Calculated properties

Crystal	Theory	Remark	r(Rh···C) of the scissile bond in the transition structure [Å]	Magnitude of the TS imaginary frequency with the slab atoms held fixed [cm-1]	net Bader charge of the adsorbate at the transition state [e]	Zero-point energy correction to the forward activation energy [eV]
reaction Rh(C2H4)2(Cp)* → Rh(C2H4)(Cp)* + C2H4* on Rh(100)	rev-vdW-DF2	an earlier saddle may be higher	2.72	177	-0.46	-0.09